Computed values

## Ta<sub>2</sub>O<sub>5</sub> in non-crystalline form, reaction Ta-O + NH3 → Ta-NH2 + H-O of one molecule with one Ta-O bond, pre-reaction complex at a representative 2.02 Å Ta–O bond, attacked Ta coordinated by 6 O, leaving O by 2 Ta at 167° to that bond
r²SCAN+rVV10 results
remark: a learned potential made the glass; other bonds change too
Bader charge on the attacked Ta atom: 2.99 e
QTAIM charge of the leaving O atom: -1.15 e
Bader charge of the molecule-derived N: -1.24 e
partial charge (Bader) on the transferred H: 0.45 e